Simulation summary

L12 Fe3Ga, (001) in-plane biaxial strain of -1% by HSE => calculated electronic band gap 0.00 eV
tetragonal CaScRh2 (space group P4/mmm) by PET-OMat-S (machine-learned potential) => B0 88 GPa
Au2Cu (space group Immm), on the lattice of Au2Ag by GGA-PBEsol (remark: without LO-TO splitting) => highest phonon wavenumber at q = 0 (without LO–TO splitting) 117 cm^-1
Al2CO (space group R-3m) by DFT-LDA => E_form -1.41 eV per atom
orthorhombic CdSnAsSb (space group I2_12_12_1) by PET-MAD-S 1.6 (machine-learned potential) => E_form -0.12 eV per atom
rock-salt aluminum nitride, (001) in-plane biaxial strain of +2.4% by WC => energy relative to the unstrained structure 13.07 meV atom⁻¹, direction-averaged in-plane stress σip (positive for tension) 10.16 GPa
Bi2Se3 (space group P21/m) by PET-OMAD-S (machine-learned potential) => Hill-averaged shear modulus GH 12.32 GPa, VRH-averaged elastic modulus E 32.03 GPa, Poisson's ratio (Hill) 0.299, longitudinal sound velocity vl (polycrystalline) 2.449 km s⁻¹, isotropic aggregate VS 1.310 km s⁻¹, Debye temperature derived from elastic moduli 139.8 K [experimental value: Bi2Se3 (R-3m): Young's modulus = 110.2 GPa (Se-deficient, Bi-rich, c-axis-oriented film on InP(111), nanoindentation), Debye temperature = 182 K]
hexagonal Ag5Sn (space group P-62m), +2% biaxial strain parallel to (0001), zero out-of-plane strain by r²SCAN => DOS near EF (about ±0.2 eV) 0.325 states/eV per atom, direction-averaged in-plane stress σip (positive for tension) 3.777 GPa